Computed values

When Cu4Au4In [Cm] is calculated with BLYP (remark: doubtful: it includes the strain energy of another functional's geometry), the energy of mixing from Au8In and Cu8In in the C2/m structure is -12.29 meV/atom.